ZrNi2Al5 (I4/mmm) by r²SCAN => E_f -0.62 eV/atom
Ta4SiSb2I2 (C2/m) by r²SCAN+rVV10 => E_f -0.22 eV/atom
CaLuAlO4 (P4/nmm) by r²SCAN => E_f -3.44 eV/atom
Na2Lu2FeO5 (P1) by r²SCAN+U => E_f -2.78 eV/atom